Computed values

crystal	space group	system	method	remark	result
orthorhombic LaGaO3	Pnma	+1.5% shear strain between [001] and [010]	PET-MAD-S 1.6 (machine-learned potential)	-	E_strained − E_unstrained 0.816 meV per atom; shearing stress (τ) 1.448 GPa
AuInPd	R-3m	-	GGA-PBEsol	without LO-TO splitting	highest Γ-point phonon frequency 179 1/cm
AgScSeTe	R-3m	at 1.5 GPa	r2SCAN meta-GGA	-	mean atomic volume 24.3 Å^3/atom
KLaPbF6	P3	-	GGA-PBEsol	-	lowest zone-centre optic mode frequency (negative when imaginary) 18.02 1/cm; average electronic part of the relative permittivity 2.929; zero-frequency electronic refractive index (directional average) 1.711; extraordinary minus ordinary refractive index 0.038
ordered AgSn0.5Ge0.5Br3	R3	-	GGA-PBEsol	-	lowest zone-centre optic mode frequency (negative when imaginary) 28.79 1/cm; average electronic part of the relative permittivity 6.364; zero-frequency electronic refractive index (directional average) 2.523
Ba4As2HBr	R-3m	+1.5% (0001) biaxial strain	r2SCAN meta-GGA	-	E_strained − E_unstrained 2.063 meV per atom; ⟨σ_∥⟩ (tension positive) 0.600 GPa
GaAu2BaGe	I-4m2	-	r2SCAN meta-GGA	-	electronic DOS in a window of about ±0.2 eV centered on the Fermi energy 0.436 states/eV per atom
ScAl3N4	Pm	+3% biaxial strain in the (100) plane, other dimensions held	DD-RSH-CAM	-	calculated band gap E_g 4.84 eV